Computed values

| crystal | space group | case | functional | remark | result |
|---|---|---|---|---|---|
| wurtzite aluminum nitride | P63mc, hexagonal | V_N-Y_Al associate, charge 0, spin 1/2, about Cs symmetry, nucleus: N with 3 Al at 1.86 to 1.87 Å and 1 Y at 2.26 Å, 2.26 Å from the atom with the most spin | r²SCAN on HSE06 geometries | - | ¹⁴N nuclear quadrupole coupling constant -0.81 MHz; integrated spin magnetization in the atom's Voronoi volume 0.023 electrons |
| MgO | Fm-3m | Ni on Mg's site, net spin 0 μB at charge +2 and 1 μB at charge +1 | r2SCAN | such values missed their lab check | Franck–Condon energy E_FC in final charge state +2, from the ground-state geometry of initial charge state +1 1.10 eV; Huang–Rhys S of the final charge state +2 after a vertical transition at the geometry of charge state +1 16; effective mode energy in charge state +2, one-dimensional +2/+1 configuration coordinate 59 meV; Franck–Condon energy E_FC in final charge state +1, from the ground-state geometry of initial charge state +2 1.27 eV; Huang–Rhys S of the final charge state +1 after a vertical transition at the geometry of charge state +2 19; effective mode energy in charge state +1, one-dimensional +2/+1 configuration coordinate 60 meV |
| oxygen vacancy near the a-La2O3/a-SiO2 interface | - | within a-SiO2, 5.8 Å beyond interface 2, first shell of 2 Si | r2SCAN | one site in one model; a metastable level in HSE06; includes a wider rearrangement of the stack; not converged with the cell's size; an unsure charge correction; the same calculation in HSE06 missed its lab check | ε(+2/+1) − E_VBM, a-La2O3 3.47 eV |
| amorphous In-Ga oxide (In:Ga = 1:1) | - | O atom (bonded to 2 In and 1 Ga at 1.84 to 2.24 Å), defect-free, quenched sample 8 | LAK on r²SCAN geometries | such values missed their lab check; a learned potential made the glass; the sign means little, as η is near 1 | C_Q (e²qQ/h) of ¹⁷O 4.25 MHz |
| cubic boron arsenide | F-43m, cubic | argon interstitial migration, path: the lowest for long-range travel, charge 0 | r2SCAN | not checked against measurements | migration energy 1.82 eV; migration volume (positive if pressure raises the barrier) 4.9 Å³; minimum ∂E_m/∂ε_biax over orientations, (001) plane, tensile strain positive -88 meV/%; strain derivative of the migration barrier for biaxial strain in the (001) plane (tensile positive), maximum over orientations -22 meV/%; min. dE_m/dε over orientations (uniaxial stress ∥ [110], tensile ε > 0) -128 meV/%; max. dE_m/dε over orientations (uniaxial stress ∥ [110], tensile ε > 0) 47 meV/% |
| a free-standing (001) film of 6 cation layers cut from antipolar orthorhombic (Pbca) Hf0.5Zr0.5O2 | - | indexed on a 10.0 × 5.2 × 5.1 Å cell, Hf and Zr in alternate planes, bare, doped with 1 Sr for Hf and 1 O vacancy per 53 Å² cell, dopants in the middle layers | r²SCAN+rVV10 | not checked against measurements; the doped film is only metastable | dopant-induced mean bond-vector change of cation layer 1 (counted from each surface and averaged over both faces) 0.25 angstrom; dopant-induced mean bond-vector change of cation layer 2 (counted from each surface and averaged over both faces) 0.19 angstrom; dopant-induced mean bond-vector change of cation layer 3 (counted from each surface and averaged over both faces) 0.26 angstrom |
| [Pt(OH)4(H2O)2](aq) + NH3(aq) = [Pt(NH3)(OH)4(H2O)](aq) + H2O | - | - | ωB97M-V/SMD//B3LYP-D4 with 12 explicit outer waters | not checked against measurements, and ωB97M-V/SMD's mean absolute error on binding constants is 2.5 log units | logarithmic equilibrium constant log K at 25 °C 12.7; standard-state reaction Gibbs free energy (25 °C) -72.6 kJ mol⁻¹ |
| CH2CCH2 adsorbed on Si-terminated NiSi2(111) precovered with 15.6 Ni per nm² | - | 1.15 nm² cell | RPBE//rev-vdW-DF2 | the same calculation in rev-vdW-DF2 missed its lab check on clean surfaces | E_ads (negative if bound) -0.53 eV; adsorption energy penalty vs. the clean surface (positive = weaker binding) 0.65 eV |
| bare rutile SnO2(110) | - | ordered monolayer of the thiol C11H22S (R-SH → RS* + H*, R = undec-10-enyl, H* on a surface anion), 2.33 molecules per nm², 1 per cell | rev-vdW-DF2 | this kind of calculation missed its lab check; sensitive to the slab's thickness; such changes were mostly too negative | surface-dipole contribution to the work function change on coating (vacuum-level step, no band bending) -0.91 eV |
| monoclinic zirconia | P21/c, monoclinic | point defect N_O, O sublattice position coordinated by 3 Zr atoms, mean separation 2.09 Å, total spin magnetization 0 μB (charge state +1), 1 μB (charge state 0) | HSE06 | one charge is never the lowest (negative U); a lower electronic state was found; from an extrapolated curve; such values missed their lab check | Franck–Condon energy E_FC in final charge state 0, from the ground-state geometry of initial charge state +1 3.73 eV |
| cation-codoped polar orthorhombic Hf0.5Zr0.5O2 containing Y (6.25% of cation sites) and Ta (6.25% of cation sites) | - | Hf14Zr14Y2Ta2O64 SQS (one configuration), (001) film strained biaxially by 0%, collective polarization reversal, anions crossing the cation planes, Pbcm-mediated | r²SCAN+rVV10 | - | transition-state volume per cation 32.89 Å³; calculated energy gap (at the transition state) 4.2 eV |
| wurtzite BeO | P63mc | interstitial Zn, in the lowest form on its migration path | r2SCAN | not checked against measurements | relaxation volume at charge +2, Fermi level at the top of the valence band 16.2 Å³; relaxation volume in charge state +2 with the Fermi level at the conduction band minimum 32.0 Å³ |
| gallium zinc oxide (amorphous, 5 Ga per 1 Zn) | - | Zn atom (neighbours O at 1.93, 1.95 and 1.97 Å; H at 1.64 Å; nearest metal Ga at 2.92 Å; 1.64 Å from the defect) at an O vacancy with one H 2.2 Å away (charge -1; as H on metal; the missing O was bonded to 2 Ga and 1 Zn; the metals nearest to the vacant site are Ga at 1.4 Å, Ga at 1.6 Å, Zn at 2.4 Å, Ga at 2.7 Å and Zn at 3.1 Å) | LAK on r²SCAN geometries | such values missed their lab check; a learned potential made the glass; metals trap two of the electrons | QCC C_Q for Zn-67 -13.7 MHz; η (EFG) 0.54 |
| reaction of H3O⁺(aq) with the AlSb model cluster AlCl2(H2O)-SbH2 that hydrolyzes the Al–Sb bond | - | with 3 extra water molecules treated explicitly, 1 mol L⁻¹ etchant, via hydrolysis | B3LYP-D4/C-PCM | this method missed its lab check; the metal has fewer neighbors than in many solids, so may react far more easily than its film; the metal may hold too few waters; ωB97M-V's barriers on metals are below measured ones | Gibbs free energy rise ΔG (25 °C, between the two barrier-defining points of ωB97M-V) 62.3 kJ mol⁻¹ |
| neutral aqueous hydrolysis of Ge(OH)3–OGe(OH)3 (a cluster mimicking GeO2) at the Ge–O bond | - | pure water, 6 explicit water molecules added, via the associative pathway | ωB97M-V/C-PCM//B3LYP-D4 | this method missed its lab check; the change with temperature is unreliable | log10 of the pseudo-first-order Eyring rate constant per bond in s⁻¹ at 80 °C in pure water 3.9; log10 of the pseudo-first-order Eyring rate constant per bond in s⁻¹ at 160 °C in pure water 3.3 |
| Cu(CH3CH(CH2)CH3)(ads) → Cu(ads) + CH3CH(CH2)CH3(ads) on θ-CuAl2(101) (Al/Cu-terminated) | - | - | r²SCAN+rVV10//rev-vdW-DF2 | the same calculation in rev-vdW-DF2 missed its lab check; a bond is so stretched that an adsorbate may be little more than its pieces; the surface itself rearranges; only an estimate, as no saddle converged | energy barrier for the surface reaction from the adsorbed initial state 0.17 eV |
| palladium | Fm-3m, cubic | Ir_Pd at the 1/2⟨110⟩ edge dislocation, Burgers vector b = 1/2⟨110⟩, ξ = ⟨112⟩, glide on (111), linear defect density of 1 per 9.5 Å | PBEsol | - | Ir nearest-neighbour distance at the dislocation core 2.58 angstrom; Löwdin charge on Ir at the dislocation core 0.18 e; distance from the dislocation core center to the most stable site 4.2 angstrom; Voronoi excess volume of its most favourable core site before segregation -2.2 % |
| atomic I adsorbed on Ni-terminated δ-Ni2Si(100) (axes b < a < c) precovered with 5.7 I per nm² | - | 1.05 nm² of surface per periodic cell | RPBE//rev-vdW-DF2 | the same calculation in rev-vdW-DF2 missed its lab check on clean surfaces | E_ads (negative if bound) -1.14 eV; adsorption energy penalty vs. the clean surface (positive = weaker binding) 1.39 eV |
| titanium at the coincidence-lattice interface of iridium (111) with the nitrogen-terminated (111) face of TiN | - | minimum-energy interstitial site, 1 solute atom/1.02 nm², supercell matching 16:13 surface cells, rotation θ = 13.9°, ε(TiN) = 0.8%, 0.8% | r2SCAN | not checked against measurements; an idealized interface, with no sites tried inside the TiN | E_seg relative to a substitutional site in bulk Ir (negative if bound) -1.37 eV |
| GaSb | F-43m | in uniaxial strain normal to (111), lateral lattice held | RPBE | - | true tensile stress σ at ε = 16.5% 6.83 GPa; true tensile stress σ at ε = 18% 6.43 GPa |
| α-alumina | - | point defect Pb_Al, charge 0, spin 1/2, about C3 symmetry, nucleus: O with 3 Al at 1.84 to 1.96 Å and 1 Pb at 2.33 Å, 2.33 Å from the atom with the most spin, mean of 3 alike | r²SCAN on HSE06 geometries | - | ¹⁷O NQCC 2.06 MHz; integrated spin magnetization in the atom's Voronoi volume 0.046 electrons |
| hexagonal lanthanum oxide | - | point defect Sn_La, μ_tot(q = +1) = 0 μB, μ_tot(q = 0) = 1 μB, q = 0 in a metastable atomic configuration | r2SCAN | one charge is never the lowest (negative U); the carrier changes its orbital on the way; one vibration describes it poorly; from an extrapolated curve; such barriers missed their lab check, and real ones can be far lower | height of the crossing point above the initial-state minimum in the configuration coordinate diagram, electron capture at q = +1 0.04 eV; Marcus activation energy for electron capture by the defect in charge state +1 0.02 eV |
| zinc-blende boron nitride | - | point defect Mn_B, charge 0, spin 2, about D2d symmetry, nucleus: Mn with 4 N at 1.81 to 1.82 Å, part of the defect and with the most spin | HSE06 | transition-metal guests' couplings missed their lab check; the ground state is unsure; the orbital term is left out, and may be large | isotropic part of the manganese-55 hyperfine interaction -75.0 MHz; ⁵⁵Mn anisotropic hyperfine coupling b (A∥ = a + 2b) 10.8 MHz |
| rocksalt Al0.75Sc0.25N co-doped with 4.17% Si on the cation sublattice and 4.17% C on the anion sublattice | - | zero pressure, one Al34Sc12Si2C2N46 SQS | LDA | the same calculation in r2SCAN+rVV10 missed its lab check | energy referenced to the wurtzite polymorph 100.1 meV per formula unit |
| Mg and Zr co-doped wurtzite Al0.75Sc0.25N (4.17% and 4.17% of cation sites, respectively) | - | no applied stress, one quasirandom Al32Sc12Zr2Mg2N48 supercell, lowest-energy route found for polarity inversion of 48 f.u., path unconstrained | r2SCAN | not checked against measurements | energy barrier for polarization reversal 65.4 meV per formula unit |
| bilayer of GaSe-type In2SeTe (Se-In-In-Te from the bottom) in AbbA BaaB stacking | - | stacking order: bottom → top, anions: uppercase | rev-vdW-DF2 | not checked against measurements; sensitive to the choice of valence shells | interlayer spacing d (between the facing atomic planes) 3.185 angstrom |
| sphalerite zinc telluride | - | point defect V_Zn, net magnetization 0 μB (q = 0), 1 μB (q = -1) | HSE06 | the spin is unsure; such values missed their lab check | Franck–Condon energy E_FC in final charge state -1, from the ground-state geometry of initial charge state 0 1.52 eV |
| IrSi | Pnma | Zr on Si's site, rich limits set by the pure elements or spontaneous vacancies, ignoring other compounds | PBEsol on r²SCAN geometries | not checked against measurements | defect formation energy of dissolved Zr, Ir-rich chemical potentials, bulk Zr reference -0.38 eV; defect formation energy of dissolved Zr, Si-rich chemical potentials, bulk Zr reference 1.08 eV |
| (01-12) surface of α-AlF3 at its hexacoordinate site | - | reaction Al* + 3 F* + 3 Hdmae(g) → Al vacancy + Al(dmae)3(g) + 3 HF(g) (dmae = 2-dimethylaminoethoxide) at a top Al atom (originally bonded to 6 F), simulation cell with a 1.92 nm² cross-section parallel to the surface | rev-vdW-DF2//r²SCAN+rVV10 | r2SCAN+rVV10 missed its lab check on which materials etch | overall energy of reaction per atom etched 4.73 eV |
| a-In-Sn-Zn-O (In:Sn:Zn = 4:1:1) containing an H_i defect | - | averaged across samples | HSE06 + transition-state theory with r²SCAN prefactors | a learned potential made the glass; the activation energy is too high, to judge by measurements on In-Ga-Zn oxides | log10 of the effective defect diffusivity in cm²/s at 100 °C, Fermi level at the conduction band minimum, including trapping at charge -1 -17.6; log10 of the effective defect diffusivity in cm²/s at 200 °C, Fermi level at the conduction band minimum, including trapping at charge -1 -14.1; log10 of the effective defect diffusivity in cm²/s at 300 °C, Fermi level at the conduction band minimum, including trapping at charge -1 -11.8; log10 of the effective defect diffusivity in cm²/s at 400 °C, Fermi level at the conduction band minimum, including trapping at charge -1 -10.3 |
| monoclinic HfO2 | P21/c | Ca on Hf's site next to Ta on Hf's site, charge -2, spin 1/2, about C1 symmetry, nucleus: O with 1 Hf at 1.98 Å, 1 Ta at 1.99 Å and 1 Ca at 2.33 Å, 1.99 Å from the atom with the most spin | HSE06 | - | ¹⁷O principal hyperfine coupling constant (smallest in magnitude) -1.96 MHz; ¹⁷O HFC principal value A_ii (second largest in magnitude) 8.71 MHz; ¹⁷O principal hyperfine coupling constant (largest in magnitude) 9.88 MHz; core-polarisation term of the isotropic ¹⁷O HFCC 0.79 MHz |
| excess nitrogen atom in a-Ta4N | - | in one cell, at the highest saddle of the easiest endless path, with nearby atoms Ta 1.96, Ta 2.00, Ta 2.20, Ta 2.26, Ta 2.31 Å away | r2SCAN | a learned potential made the glass; no mode is imaginary here, as the unstable one also moves the host | N vib. freq. (lowest of 3, fixed host) 271 cm⁻¹; vibrational wavenumber of N in the frozen host (intermediate of three modes) 380 cm⁻¹; N vibrational frequency (frozen host, highest of three modes) 787 cm⁻¹ |